First-principles data

1. B1 N1, B PKA, hexagonal BN structure, bonded to 3 N, 192-atom cell at 0 K, at r2SCAN+rVV10's lattice, kicked along [1 -0.49 -0.51 -0.02], 31° from pointing at a bonded neighbour, on a line that passes 0.1 Å from the B atom 2.5 Å ahead: r²SCAN molecular dynamics peak kinetic energy of any non-PKA atom (42.8 eV recoil) 7.7 eV, peak kinetic energy of any non-PKA atom (51.4 eV recoil) 11.5 eV, peak kinetic energy of any non-PKA atom (61.6 eV recoil) 17.7 eV, peak kinetic energy of any non-PKA atom (67.5 eV recoil) 21.0 eV, peak kinetic energy of any non-PKA atom (74 eV recoil) 25.0 eV
2. O2 Si1, O PKA, α-quartz structure, bonded to 2 Si, 180-atom cell at 0 K, kicked about 3° off [10-10], 28° from pointing at a bonded neighbour, on a line that passes 0.8 Å from the Si atom 1.4 Å ahead: r²SCAN molecular dynamics peak kinetic energy of any non-PKA atom (11.9 eV recoil) 3.8 eV, peak kinetic energy of any non-PKA atom (14.3 eV recoil) 4.6 eV, peak kinetic energy of any non-PKA atom (17.2 eV recoil) 5.4 eV, peak kinetic energy of any non-PKA atom (20.6 eV recoil) 6.5 eV, peak kinetic energy of any non-PKA atom (24.8 eV recoil) 7.7 eV, peak kinetic energy of any non-PKA atom (29.7 eV recoil) 9.0 eV
3. Mo1 S2, S PKA, 2H polytype, bonded to 3 Mo, 150-atom cell at 0 K, at r2SCAN+rVV10's lattice, kicked along [-0.18 -0.82 1 0.12], 50° from pointing at a bonded neighbour, on a line that passes 0.8 Å from the Mo atom 3.9 Å ahead: r²SCAN molecular dynamics peak kinetic energy of any non-PKA atom (22.6 eV recoil) 3.1 eV, peak kinetic energy of any non-PKA atom (24.8 eV recoil) 3.5 eV
4. ordered In0.5Ga0.5As, In PKA, CuAu-ordered zinc blende structure, bonded to 4 As, 144-atom cell at 0 K, kicked about 3° off [111], 2° from pointing at a bonded neighbour, on a line that passes 0.1 Å from the As atom 2.6 Å ahead: r²SCAN molecular dynamics peak kinetic energy of any non-PKA atom (6.91 eV recoil) 4.6 eV, peak kinetic energy of any non-PKA atom (8.29 eV recoil) 5.7 eV, peak kinetic energy of any non-PKA atom (9.95 eV recoil) 7.1 eV, peak kinetic energy of any non-PKA atom (10.9 eV recoil) 7.8 eV, peak kinetic energy of any non-PKA atom (11.9 eV recoil) 8.7 eV